First-principles data

crystal	system	functional	shortest distance from the molecule's Si to the surface's H [Å]
Si(100)-(2×1), with one H on each dimer atom	SiCl4 adsorbed, 1.18 nm² cell	r2SCAN+rVV10	3.13